Computed values

Task: estimate the rVV10 result for triclinic C2H14F4O5TeZr (P-1).
Answer: lowest zone-center optical phonon frequency (negative if imaginary) 27.53 cm-1